{"compound": "orthorhombic Ba6Ca3MgSr2", "space_group": "#44", "method": "PET-MAD-S 1.6 (machine-learned potential)", "remark": "without LO-TO splitting", "highest-frequency Γ mode without LO–TO splitting [cm-1]": 124}
{"compound": "Ta2Ti3C2N3", "space_group": "P3m1", "method": "SevenNet-l3i5 (machine-learned potential)", "remark": "without LO-TO splitting", "highest-frequency Γ mode without LO–TO splitting [cm-1]": 704}
{"compound": "tetragonal MgRhZr2", "space_group": "#99", "system": "+1% uniaxial strain along [110]", "method": "PET-OMAD-S (machine-learned potential)", "remark": "without LO-TO splitting", "highest-frequency Γ mode without LO–TO splitting [cm-1]": 301}
{"compound": "trigonal Ge2Pb3Si", "space_group": "#156", "method": "r²SCAN", "remark": "without LO-TO splitting", "highest-frequency Γ mode without LO–TO splitting [cm-1]": 290}
{"compound": "orthorhombic Cu5Os", "space_group": "#65", "system": "on the lattice of OsPt5", "method": "GGA-PBEsol", "remark": "without LO-TO splitting", "highest-frequency Γ mode without LO–TO splitting [cm-1]": 144}
{"compound": "orthorhombic MoNbV6", "space_group": "#38", "method": "MACE-MPA-0 (machine-learned potential)", "remark": "without LO-TO splitting", "highest-frequency Γ mode without LO–TO splitting [cm-1]": 274}
{"compound": "chalcopyrite zinc silicon nitride", "system": "-2% biaxial strain in the (110) plane", "method": "HISS", "remark": "without LO-TO splitting", "highest-frequency Γ mode without LO–TO splitting [cm-1]": 959}
{"compound": "orthorhombic iron(III) phosphide (FeP)", "space_group": "#63", "method": "PET-MAD-S 1.6 (machine-learned potential)", "remark": "without LO-TO splitting", "highest-frequency Γ mode without LO–TO splitting [cm-1]": 362}
{"compound": "hexagonal CdSiSr", "space_group": "#194", "system": "on the lattice of SrAgSi", "method": "PET-MAD-S 1.6 (machine-learned potential)", "remark": "without LO-TO splitting", "highest-frequency Γ mode without LO–TO splitting [cm-1]": 307}
{"compound": "rhombohedral Hg2Li2PSb", "space_group": "#160", "method": "GGA-PBEsol", "remark": "without LO-TO splitting", "highest-frequency Γ mode without LO–TO splitting [cm-1]": 301}
{"compound": "rhombohedral BaCuSnZn", "space_group": "#160", "method": "GGA-PBEsol", "remark": "without LO-TO splitting", "highest-frequency Γ mode without LO–TO splitting [cm-1]": 192}
{"compound": "cubic HfPtRu4", "space_group": "#216", "method": "SevenNet-l3i5 (machine-learned potential)", "remark": "without LO-TO splitting", "highest-frequency Γ mode without LO–TO splitting [cm-1]": 268}
{"compound": "PdGa2", "space_group": "Fm-3m", "method": "GGA-PBEsol", "remark": "without LO-TO splitting", "highest-frequency Γ mode without LO–TO splitting [cm-1]": 181}
{"compound": "monoclinic Se3Ta2", "space_group": "#11", "system": "-3% biaxial strain in the (010) plane, other dimensions held", "method": "r²SCAN", "remark": "without LO-TO splitting", "highest-frequency Γ mode without LO–TO splitting [cm-1]": 293}
{"compound": "orthorhombic B4Nb3", "space_group": "#71", "method": "PET-OMAD-S (machine-learned potential)", "remark": "without LO-TO splitting", "highest-frequency Γ mode without LO–TO splitting [cm-1]": 724}
{"compound": "cubic AuCaGaLa", "space_group": "#216", "method": "r²SCAN", "remark": "without LO-TO splitting", "highest-frequency Γ mode without LO–TO splitting [cm-1]": 170}
{"compound": "In5As4Sb", "space_group": "I-4m2", "method": "r²SCAN", "remark": "without LO-TO splitting", "highest-frequency Γ mode without LO–TO splitting [cm-1]": 221}
{"compound": "trigonal AuBa2", "space_group": "#164", "method": "PET-OMAD-S (machine-learned potential)", "remark": "without LO-TO splitting", "highest-frequency Γ mode without LO–TO splitting [cm-1]": 118}
{"compound": "W6MoRh", "space_group": "Cmmm", "method": "PET-MAD-S 1.6 (machine-learned potential)", "remark": "without LO-TO splitting", "highest-frequency Γ mode without LO–TO splitting [cm-1]": 230}
{"compound": "tetragonal cadmium silicon diphosphide (CdSiP2)", "space_group": "#122", "system": "+3.6% uniaxial strain along [110]", "method": "GGA-PBEsol", "remark": "without LO-TO splitting", "highest-frequency Γ mode without LO–TO splitting [cm-1]": 472}
{"compound": "tetragonal AgGaS4Zn2", "space_group": "#121", "method": "r²SCAN", "remark": "without LO-TO splitting", "highest-frequency Γ mode without LO–TO splitting [cm-1]": 361}
{"compound": "monoclinic At6F3LaSc2", "space_group": "#8", "method": "PET-MAD-S 1.6+D3(BJ) (machine-learned potential)", "remark": "without LO-TO splitting", "highest-frequency Γ mode without LO–TO splitting [cm-1]": 281}
{"compound": "Nb2AuC", "space_group": "R-3m", "method": "SevenNet-0 (machine-learned potential)", "remark": "without LO-TO splitting", "highest-frequency Γ mode without LO–TO splitting [cm-1]": 515}
{"compound": "MgLaY", "space_group": "I4mm", "method": "GGA-PBEsol", "remark": "without LO-TO splitting", "highest-frequency Γ mode without LO–TO splitting [cm-1]": 203}